Computed values

* otherwise H-terminated GaN(0001), reaction GaCl3(g) + NH2* → NH(GaCl2)* + HCl(g) (exchange with a surface group; the two bonds swap partners) at a surface Ga atom, 0.75 ML H coverage, H on an adjacent Ga, 1.05 nm² surface cell: r²SCAN+rVV10 (remark: the surface rearranged as it relaxed) transition-state interatomic distance of the Ga–N bond made in the reaction 1.87 angstrom, transition-state interatomic distance of the Cl–H bond made in the reaction 1.50 angstrom, transition-state interatomic distance of the N–H bond broken in the reaction 1.36 angstrom, transition-state interatomic distance of the Ga–Cl bond broken in the reaction 3.28 angstrom, lower bound on the imaginary frequency of the transition state 328 cm-1